Calculated properties

| crystal | space group | system | theory | remark | mean electron mass [electron masses] |
|---|---|---|---|---|---|
| HfLi4Na4O8Ti | P-1 | - | vdW-DF2 | doubtful | 2.37 |
| C5H10CdN4O4S2 | P2_12_12_1 | at p = 2 GPa | r2SCAN+D3(BJ) | - | 3.11 |
| C18H10Cl2O2S2 | P-1 | at p = 1.5 GPa | HSE06+D3(BJ) | doubtful | 4.46 |
| Ag3TiF7 | R3m | - | DFT-r2SCAN | - | 0.68 |
| C6H4S4 | P2_1/c | at p = 4.5 GPa | r2SCAN+D3(BJ) | - | 0.99 |
| h-boron nitride | - | - | GFN1-xTB (tight binding) | - | 0.71 |
| As3Ga2K2 | P2_1/c | +2.25% [100] uniaxial strain, lateral dimensions fixed | DFT-PBEsol | - | 0.15 |
| GeHf2O8Si | I-4m2 | - | TPSS | - | 0.56 |
| Al3B2P3As2 | R3m | - | mTASK | - | 0.25 |
| Al2O6Te | P-31m | (11-20) biaxial strain, ε = -1.5% | DFT (LDA) | - | 0.36 |
| CdGeK2 | Cmcm | - | MVS | - | 0.57 |
| HgO2Zn | R-3m | (10-10) biaxial strain, ε = -2.4% | SCAN | doubtful: a label or description may not fit the structure that was computed | 0.42 |
| Ag2BaMgO8Ta2 | P-3 | - | DFT-PBEsol | - | 0.52 |
| AlB2Ga2N5 | R3m | - | DFT-PBEsol | - | 0.42 |
| elemental nitrogen (N) | P4_2/mnm | - | rev-vdW-DF2 | - | 1.34 |
| BrHOSr | P6_3mc | - | DFT (LDA) | - | 0.34 |